Simulation summary

r2SCAN+rVV10 predicts that a C atom (in CH3; bonded to 3 H, and to Ga of the surface) of reacted InMe3 (split into C2H6In (on As) and CH3 (on Ga)) on bare GaAs(110) (coverage 0.74 per nm²) (remark: other products may be lower) has a d_C-H of 1.09 Å, an adsorbate–surface C–Ga bond length of 1.97 Å and a z − z(top heavy atom of the adsorbate-free surface) of 1.5 Å.